Computed values

Task: estimate the DFT-r2SCAN result for Br at an interstitial site in La2ZnO4 (space group Pnma) (remark: with the framework broken).
Answer: binding energy Eb of one inserted Br atom -0.88 eV